[DFT-r2SCAN] C on N's site with added H near the interface of Al2O3 on GaN(0001), 4.1 Å from the Al2O3/Ga-face GaN(0001) interface (interface 1), on the GaN side (remark: one site in one model; this method missed its lab check): d(C-H), q = 0 = 1.095 angstrom, harmonic C–H stretching wavenumber in charge state 0 = 3014 cm^-1, anharmonic ν(C-H), q = 0 = 2882 cm^-1, harmonic C-D stretch wavenumber at charge state 0 = 2213 cm^-1, anharmonic ν(C-D), q = 0 = 2141 cm^-1